Computed values

Compound & System & Theory & Remark & Result \\
\hline
a-SiO$_2$ & one CO molecule & r²SCAN+rVV10 & not checked against measurements; a learned potential made the glass & solution energy E$_{sol}$ at the lowest-energy site (gas-phase reference, negative = bound, median over 5 simulation cells) -0.30 eV; solution energy E$_{sol}$ including ZPE at the lowest-energy site (vs. the free gas, negative = bound, median of 5 cells) -0.28 eV \\
a-HfSiO$_4$ & one N2 molecule & rev-vdW-DF2 on r²SCAN+rVV10 geometries & not checked against measurements; a learned potential made the glass & solution energy E$_{sol}$ at the lowest-energy site (gas-phase reference, negative = bound, median over 5 simulation cells) -0.26 eV \\
amorphous SiOCN containing 11 atomic percent hydrogen (modeled as Si$_{40}$O$_{40}$N$_{18}$C$_{10}$H$_{14}$) & one Kr atom & rev-vdW-DF2 on r²SCAN+rVV10 geometries & not checked against measurements; the glass is a bond-switching model & solution energy E$_{sol}$ at the lowest-energy site (gas-phase reference, negative = bound, median over 5 simulation cells) -0.32 eV \\
amorphous silicon oxycarbide with 9% C and no H (modelled as Si42C10O64) & one H2O molecule & r²SCAN+rVV10 & not checked against measurements; the glass is a bond-switching model; for the intact gas, which may also react with the glass & solution energy E$_{sol}$ at the lowest-energy site (gas-phase reference, negative = bound, median over 5 simulation cells) -0.82 eV; solution energy E$_{sol}$ including ZPE at the lowest-energy site (vs. the free gas, negative = bound, median of 5 cells) -0.68 eV \\
a-Si$_4$O$_5$N$_2$ & one Ar atom & r²SCAN on r²SCAN+rVV10 geometries & not checked against measurements; a learned potential made the glass & solution energy E$_{sol}$ at the lowest-energy site (gas-phase reference, negative = bound, median over 5 simulation cells) 0.15 eV \\
non-crystalline SiO$_2$ with 1 mol of OH per 6 mol of Si (simulation cell Si$_{36}$O$_{75}$H$_6$) & one triplet O2 molecule & PBE0-D3(BJ) on r²SCAN+rVV10 geometries & not checked against measurements; the glass is a bond-switching model; the search can miss sites where the gas takes an electron or reacts & solution energy E$_{sol}$ at the lowest-energy site (gas-phase reference, negative = bound, median over 5 simulation cells) -0.19 eV \\
amorphous ZrO2 & one Ne atom & rev-vdW-DF2 on r²SCAN+rVV10 geometries & not checked against measurements; a learned potential made the glass & solution energy E$_{sol}$ at the lowest-energy site (gas-phase reference, negative = bound, median over 5 simulation cells) 0.44 eV \\
porous organosilicate glass (SiCOH) with a CH3:Si ratio of 2:3 (Si$_{27}$C$_{18}$O$_{45}$H$_{54}$ model) & one Cl2 molecule & PBE0-D3(BJ) on r²SCAN+rVV10 geometries & not checked against measurements; the glass is a bond-switching model; for the intact gas, which may also react with the glass & solution energy E$_{sol}$ at the lowest-energy site (gas-phase reference, negative = bound, median over 5 simulation cells) -0.42 eV \\